With r2SCAN meta-GGA, we obtain for the (11-20) face of ordered In0.25Al0.75As0.5Sb0.5 in R3m, no. 160 (film thickness 6.4 Å) an electron affinity of 4.76 eV.
With r2SCAN+rVV10, we obtain for an isolated sheet of CaGe2As2 in R-3m, no. 166 (3-layer) an electron affinity of 3.81 eV.